| Crystal | Symmetry | Case | Functional | Surface energy [J/m²] |
|---|---|---|---|---|
| GeAs2Te4 | R-3m | (0001) surface | r2SCAN+D4 | 0.14 |
| MnCoGe (10-13) surface | P6_3mc | - | r²SCAN | 1.36 |
| HfTa3Ga2 (021) surface | Fmm2 | - | r²SCAN | 2.72 |
| La2Rh3Ge | R-3m | (10-14) surface | r²SCAN | 1.25 |